DFT results

Calculations on SnGe3 (space group P63mc) with GGA-PBE yield an average volume per atom of 27 Å3/atom. With GGA-PBEsol, we obtain for Cr3AlB4 (space group Pmmm) (+3% uniaxial strain along [010], other dimensions held) a near-Fermi-level density of states (DOS, window half-width ≈ 0.2 eV) of 0.499 states/eV per atom, a strain-induced change in total energy of 12.82 meV atom⁻¹ and a stress along the uniaxial loading direction (positive for tension) of 15.74 GPa.